DFT results

1. C10H9ClN2O [P-1]: r2SCAN+rVV10 bulk modulus 13 GPa
2. Ca2AuZn [No. 38]: DFT (r2SCAN) average QTAIM atomic volume of Ca 15.9 Å^3, average QTAIM atomic volume of Au 39.1 Å^3, average QTAIM atomic volume of Zn 31.6 Å^3
3. V2Cr4Al3C3 [C2/c]: DFT (r2SCAN) ⟨q_Bader⟩(V) 1.06 e, ⟨q_Bader⟩(Cr) 0.58 e, ⟨q_Bader⟩(Al) 0.12 e, ⟨q_Bader⟩(C) -1.60 e
4. TaO2I [Cmcm]: hybrid DFT (HSE06) calculated lowest direct bandgap 1.85 eV, bandgap calculated with spin–orbit coupling (SOC) 1.52 eV, calculated direct band gap with SOC 1.68 eV